Simulation summary

Crystal	Space group	Case	Method	Result
tetragonal AgZn2AlTe4	#82	neutral silver vacancy (V(Ag)), Ag-rich	r²SCAN+rVV10	formation energy E_f 0.63 eV
orthorhombic ordered Mg0.75Cd0.25Se	#31	(210) slab	r²SCAN	E_surf 0.45 J/m2